First-principles data

NbAu2Ag, (110) film, about 8 Å thick, with Zn for the outermost Ag
functional: DFT (PBEsol)
work function φ: 4.61 eV

Sb2SSeTe, substitutional Sn on the Sb site (Sn(Sb)) (site 4 of 6) in a sheet, 1-in-18 replacement
functional: HSE06 hybrid DFT
remark: doubtful: the cells may differ in a second way, such as a distortion that only some of them made, so their differences needn't come from the stated change
work function φ: 5.18 eV

ZrTe (zirconium telluride), neutral Zr-site vacancy (V(Zr)) in a sheet, 36 atoms per supercell
functional: DFT (PBEsol)
remark: doubtful
work function φ: 3.82 eV

V-Pt compound VPt3 (Pm-3m), (311) surface plane, t_film = 7.0 Å
functional: HSE06 hybrid DFT
remark: doubtful
work function φ: 4.99 eV